DFT results

ScNb2C2 (#15) by DFT-r2SCAN => Nb–C nearest-neighbor distance 2.10 Å, Sc–C nearest-neighbor distance 2.28 Å
FePd5Au2 (#139) by DFT-r2SCAN => orbital-resolved DOS at EF for Fe 3d (eV⁻¹ per Fe atom) 1.34, orbital-resolved DOS at EF for Pd 4d (eV⁻¹ per Pd atom) 0.61, orbital-resolved DOS at EF for Au 5d (eV⁻¹ per Au atom) 0.12
K2CaHgSb2 (Ibam) by r2SCAN+rVV10 => antimony 5p occupation number per atom 4.6, band center ε_5p − E_VBM of occupied Sb states -1.06 eV
MoRu4Al3 (#123) by DFT-r2SCAN => reflectivity for light of wavelength 450 nm 53 %, reflectivity for light of wavelength 550 nm 54 %, reflectivity for light of wavelength 633 nm 53 %, reflectivity for light of wavelength 650 nm 53 %
SrCa2Pd3Pt6 (#166) by DFT-r2SCAN => mean Bader atomic volume of strontium 17.2 Å³, mean Bader atomic volume of calcium 12.8 Å³, mean Bader atomic volume of palladium 17.6 Å³, mean Bader atomic volume of platinum 21.1 Å³
PdAg5Au2 (#8) by DFT-r2SCAN => mean Bader atomic volume of palladium 17.0 Å³, mean Bader atomic volume of silver 16.1 Å³, mean Bader atomic volume of gold 19.3 Å³
Na2CuAlAs2 (#72) by DFT-r2SCAN => band center ε_4p − E_VBM of occupied As states -2.95 eV
Y4InS2 (#63) by r2SCAN+rVV10 => absorption cross section per unit volume of a small sphere in water from 400 to 700 nm 22 μm²/μm³, absorption cross section per unit volume of a small sphere in water from 700 to 1350 nm 8.4 μm²/μm³
Li3LaSb2 (#164) by DFT-r2SCAN => heat of formation -1.03 eV per atom
Mg2Rh5SnSi2 (#127) by DFT-r2SCAN => Rh–Si nearest-neighbor distance 2.34 Å, Rh–Sn nearest-neighbor distance 2.71 Å, Mg–Si nearest-neighbor distance 2.72 Å
Ca3Pd (Pnma) by DFT-r2SCAN => electric field gradient (EFG) Vzz at palladium nuclei 5.21 ×10²¹ V/m², palladium electric field gradient (EFG) asymmetry parameter 0.39, magnitude of e²qQ/h at the Pd site 83.1 MHz, highest NQR transition frequency for Pd 24.2 MHz
CoBO3 (#167) by r2SCAN+U => ratio of bulk modulus to shear modulus 1.49, longitudinal sound velocity vL 9.57 km/s, transverse acoustic velocity 5.70 km/s, Debye-averaged speed of sound 6.31 km/s, Debye temperature (ΘD) 945 K, minimum lattice thermal conductivity 3.0 W/m-K